Computed values

r2SCAN + Landauer transport run on C54 TiSi2(001) homojunction with 3.4 O at./nm² at the interface, listed from the bottom up, close-packed rows parallel, with a the shortest axis and c the longest (remark: this method missed its lab check on sharp joins of pure metals; an idealized interface) finished: AR = 1.21 fΩ m², 1 − T̄ (T̄ = mean electron transmission probability) = 39.4 %, conductance per area from the Landauer formula = 0.3262 ×10¹⁵ S/m²
LAK + Landauer transport run on the Σ3 (331)/(5 5 11)[1-10] asymmetric tilt grain boundary in fcc Ir (remark: the same calculation in r2SCAN missed its lab check) finished: AR = 0.265 fΩ m², mean electron reflectivity seen from the (331) grain = 33.8 %, mean electron reflectivity seen from the (5 5 11) grain = 34.6 %, conductance per area from the Landauer formula = 1.290 ×10¹⁵ S/m²